interstitial F at the metastable form of the Σ5 (310)[001] symmetric tilt grain boundary in θ-CuAl2 (ground-state interstitial site, Γ = 1/0.91 atoms/nm²) was studied in r²SCAN (remark: not checked against measurements), where its ΔE$_{seg}$ (bulk interstitial reference in CuAl$_{2}$, negative = segregation favored) equals -0.78 eV.